Calculated properties

Crystal  Space group  Case  Theory  Result  expt.
tetragonal IrRu  P4/mmm, tetragonal  1/1 superlattice  r²SCAN  volume 13.9 Å³ per atom  -
tetragonal Ru₄NbTaTi₂  P4/mmm, tetragonal  2/2 superlattice  GGA-PBEsol  volume 14.8 Å³ per atom  -
rhombohedral Ta₂N  R3̄m, rhombohedral  -  LDA  unit cell dimension a 2.972 Å; lattice parameter c 15.16 Å; mass density 16.15 g/cm3; nearest-neighbor distance averaged over all atoms 2.159 Å; mean interatomic distance between tantalum and its 3 nearest neighbouring atoms 2.159 Å  Ta2N (hexagonal): density 15.8 g/cm³
Ga₂TeSe  -  two-dimensional structure, double layer, interlayer rotation 180°, Te at the Ga top site  r²SCAN+rVV10  calculated direct band gap 1.297 eV  -